- diamond cubic Sn, (001) face, slab thickness 9.8 Å, H-passivated: PBE+D3(BJ) electron affinity 3.87 eV
- AlGa₄InN₆ (Cm), (010) face, 14.7 Å thin film: r2SCAN+D3(BJ)-ATM electron affinity 4.09 eV
- Al₂Si₂O₇ (C2/c), (001) face, 8.8 Å thin film: DFT-PBEsol electron affinity 2.21 eV
- WSe₂, sheet, at an in-plane biaxial strain of +1%: DFT-PBE electron affinity 3.73 eV
- GaN, (10-10) film, thickness of about 11 Å, with substitution of the outermost Ga by In: DFT-PBE electron affinity 4.38 eV
- Ga₃PAs₂ (Pmn2₁), (100) face, 4.0 Å thin film: PBEsol+D3(BJ) electron affinity 3.58 eV
- PbCl2-type CaF₂, (010) face, 5.3 Å thin film: DFT-PBE electron affinity 1.57 eV
- Rh₂O₃ (R3̄c), (0001) face, 14.0 Å thin film: DFT-PBE electron affinity 4.49 eV
- CuLiO (I4/mmm), (110) face, 12.0 Å thin film: RPBE electron affinity 2.17 eV
- ordered In₀.₅Ga₀.₅Se (P6₃mc), sheet, thickness of 4 layers: PBE+D3(BJ) (remark: doubtful) electron affinity 4.36 eV
- ordered Mg₀.₅Zn₀.₅O (Pmc2₁), (010) face, 11.2 Å thin film: DFT (LDA) electron affinity 3.62 eV
- ordered AlP₀.₂As₀.₈ (R3m), (112̄0) face, 8.0 Å thin film: DFT-r2SCAN electron affinity 4.20 eV
- ordered GaSe₀.₅S₀.₅, sheet: DFT-PBE (remark: doubtful) electron affinity 4.17 eV
- Sn₃HfS₄Se₄ (Pm), sheet, thickness of 2 layers: HSE06@PBE (remark: doubtful) electron affinity 5.36 eV
- ordered Cd₀.₅Zn₀.₅Cl₂ (C2/m), sheet, thickness of 2 layers: PBEsol+D3(BJ) electron affinity 3.71 eV
- Si-III, (110) face, slab thickness 7.1 Å, H-passivated: DFT-PBE electron affinity 3.58 eV
- monoclinic AlGaO3 (C2/m), (100) surface, 10.4 Å film: revPBE electron affinity 4.22 eV
- BiSbSTe2, sheet: DFT-HSE06 electron affinity 4.23 eV
- AlInS₃ (P6₃/mmc), (101̄0) face, 6.8 Å thin film: DFT (LDA) electron affinity 5.10 eV
- GaInSeTe, sheet: DFT-PBEsol (remark: doubtful) electron affinity 4.45 eV
- Rb₄HCl₃ (P4/mmm), (110) face, 6.5 Å thin film: DFT-PBEsol electron affinity 0.93 eV
- CaMgF4 (Cmmm), (010) surface, 7.1 Å film: HSE06@PBE electron affinity 2.20 eV
- Cd₂BaP₂ (P3̄m1), (112̄0) face, 6.7 Å thin film: DFT-r2SCAN electron affinity 3.11 eV
- GeBi2Te4 (R3m), sheet, 1 layer: rSCAN (remark: doubtful) electron affinity 4.82 eV
- 4H-Ge, (0001) face, slab thickness 6.6 Å, H-passivated: DFT-PBE electron affinity 3.89 eV
- wurtzite BN, (112̄0) face, 5.1 Å thin film: DFT-r2SCAN electron affinity 2.28 eV [lab value: BN (cubic, F-43m): electron affinity = -0.3 eV]
- As₂O₃ (Fdd2), sheet, thickness of 3 layers: PBE+D2 electron affinity 2.51 eV
- CsHClF (Ima2), (010) face, 3.4 Å thin film: DFT (LDA) electron affinity 1.71 eV
- BiSbTe3 (R3m), sheet, 3 layers: PBE0@PBE (remark: doubtful) electron affinity 4.00 eV
- InBP₂ (P3m1), (112̄0) face, 3.7 Å thin film: DFT (LDA) electron affinity 4.64 eV
- Ga2AlAs2Sb (Imm2), (010) surface, 6.2 Å film: LAK electron affinity 4.71 eV
- HfSSe (P3̄m1), sheet, thickness of 4 layers: PBE+D3(BJ) electron affinity 5.10 eV